Tc<sub>2</sub>Al(001) (#139) was studied in DFT (r2SCAN), where its surface formation energy equals 2.80 J/m2.